Computed values

formula, space group, case, theory, result
Na5Cl3I2, C2/m, -1% biaxial strain in the (001) plane, DFT (PBE), maximum first-shell Na–neighbour separation r_max 3.312 angstrom; (001) out-of-plane strain 0.803 %
NaFeMnO4, Imma, +0.75% uniaxial strain along [001], DFT (PBE), maximum first-shell Na–neighbour separation r_max 2.176 angstrom; ⟨ε_⊥⟩ -0.315 %